DFT results

* wurtzite-structure (B4) CoO(0001) with 5.7 bridging OH per nm², standing in for the native oxide of cobalt, tetrakis(dimethylamido)hafnium adsorbed on a full inhibitor layer of aniline (bound by aniline + OH* → C6H6N* + H2O; 3.6 per nm²), A = 1.40 nm² per cell: r²SCAN+rVV10 shortest H(molecule)–H(inhibitor) distance 2.21 Å, height of the precursor's Hf relative to the undisturbed layer's topmost non-H atom 1.6 Å, Bader net charge of the adsorbate 0.00 e